Simulation summary

[MS2] intermetallic IrPb (Pm-3m, #221) (remark: doubtful: it includes the strain energy of another functional's geometry): energy relative to the P6/mmm structure = 315.2 meV/atom
[RPBE] tungsten sulfide (WS3) (P4/nmm, #129) (remark: doubtful: it includes the strain energy of another functional's geometry): energy relative to the P6/mmm structure = -62.36 meV/atom
[PW91] Ti (R-3m, #166) (remark: doubtful: it includes the strain energy of another functional's geometry): energy relative to the P6/mmm structure = 32.07 meV/atom
[DFT-LDA] intermetallic Ag2Hg (I4/mmm, #139) (remark: doubtful: it includes the strain energy of another functional's geometry): energy relative to the P6/mmm structure = -61.63 meV/atom
[DFT (PBEsol)] face-centered cubic Hg (Fm-3m, #225) (remark: doubtful: it includes the strain energy of another functional's geometry): energy relative to the P6/mmm structure = 58.76 meV/atom